DFT results

Compound	Functional	Remark	Shortest interfacial B–Rh bond, adsorbate B to surface Rh [Å]	Shortest interfacial H–Rh bond, adsorbate H to surface Rh [Å]	Shortest interfacial C–Rh bond, adsorbate C to surface Rh [Å]	Shortest interfacial O–Rh bond, adsorbate O to surface Rh [Å]	r(B–O) within the adsorbate [Å]	Longest intra-adsorbate O-C bond length [Å]
BHOC(CH<sub>3</sub>)(CHC(CH<sub>3</sub>)(O))(ads) on Rh(211)	rev-vdW-DF2	a bond is so stretched that an adsorbate may be little more than its pieces; some starts fell apart, so it may be short-lived	2.07	1.83	2.14	2.00	1.39	1.48